Calculations on interstitial C near the interface of nitrided SiO2 on 4H-SiC(11-20) (0.9 Å into the 4H-SiC from interface 2, bonded to 1 O at charge +2, bonded to 1 N + 3 Si at charge -2) with DFT (r2SCAN) (remark: one site in one model; shallow levels aren't counted) yield a thermodynamically stable charge state with E_F at the 4H-SiC valence band maximum of 1 e and a stable charge q for a Fermi energy at the 4H-SiC conduction-band edge of -1 e.